Calculated properties

compound & system & method & remark & result \\
\hline
reaction Ir(MeCp)(cod)* → Ir(cod)* + (MeCp)* on Ir(211) precovered with 7.7 NH per nm² & 1.82 nm² cell, cod: 1,5-cyclooctadiene & rev-vdW-DF2 & - & length of the breaking Ir-C bond in the transition state 2.72 Å; abs(ν$_{imag}$) at the TS, rigid slab 200 cm^-1; net QTAIM charge on the adsorbate in the transition state -0.49 e; ZPE(TS) − ZPE(reactant state) -0.08 eV \\
reaction Ir(CH2CHCH2)(CH2CCH2)* → Ir(CH2CHCH2)* + CH2CCH2* on Si-terminated IrSi(011) (axes b < a < c) precovered with 15.3 Si per nm² & periodic surface cell of 1.57 square nanometres & rev-vdW-DF2 & the saddle has no imaginary mode on a rigid slab; the surface itself rearranges; the layer is metastable; the saddle is mainly another motion than the bond's breaking & length of the breaking Ir-C bond in the transition state 4.68 Å; net QTAIM charge on the adsorbate in the transition state -3.89 e; ZPE(TS) − ZPE(reactant state) -0.02 eV \\